Computed values

| Crystal | Symmetry | Case | Theory | Remark | Top optical phonon [cm⁻¹] |
|---|---|---|---|---|---|
| L12 PdCu3 | Pm-3m | biaxial ε∥ = +0.8%, (001) plane | r²SCAN | without LO-TO splitting | 242 |
| MoSi2-type Ti2Pd | I4/mmm | biaxial ε∥ = +1.5%, (001) plane | GGA-PBEsol | without LO-TO splitting | 313 |
| TlLi2Sb | Fm-3m | - | GGA-PBEsol | without LO-TO splitting | 242 |
| TiMoN | R3m | fixed TiMoC cell | GGA-PBEsol | without LO-TO splitting | 574 |